Compound	Space group	Method	Result
La3Sb2Se	Immm	r2SCAN+rVV10	formation energy -1.78 eV per atom
Nb3SI4Cl3	P3m1	r2SCAN	r2SCAN-calculated gap in the absence of spin-orbit effects 1.00 eV